Computed values

Within HSE06 (partly with r2SCAN force constants) + T-matrix and Boltzmann transport, a Be(Si) center in zinc-blende SiC (charge -1, 1 unpaired electron, no free-carrier scattering, 1e20 defects/cm³) (remark: the same calculation in r2SCAN missed its lab check on dopants that give free carriers; leaves out scattering by the defect's spin or reorientation; from a small supercell, whose images affect the defect strongly) is found to have a ⟨τ_ph-def⁻¹⟩ at 2 THz (mass difference only) of 0.029 ns⁻¹, a ⟨τ_ph-def⁻¹⟩ at 3 THz (mass difference only) of 0.15 ns⁻¹, a ⟨τ_ph-def⁻¹⟩ at 4 THz (mass difference only) of 0.48 ns⁻¹, a ⟨τ_ph-def⁻¹⟩ at 6 THz (mass difference only) of 2.5 ns⁻¹, a ⟨τ_ph-def⁻¹⟩ at 8 THz (mass difference only) of 9.5 ns⁻¹ and a ⟨τ_ph-def⁻¹⟩ at 12 THz (mass difference only) of 67 ns⁻¹.